First-principles data

Compound; Symmetry; Method; Result; experimental value
CuGaSeS; I212121; HSE06; "calculated minimum direct energy gap 1.74 eV; calculated band gap including spin-orbit coupling 1.72 eV"; CuGaSeS (I-42d): optical gap = 1.92 eV (absorption), optical gap = 1.92 eV (temperature not clearly stated, probably 77 K, absorption)
FeWO₄; P1̄, #2; HSE06; "calculated minimum direct energy gap 2.62 eV; density ρ 7.47 g/cm³; energy relative to the most stable decomposition products -69 meV/atom"; FeWO4 (ferberite, P2/c): density = 7.6 g/cm³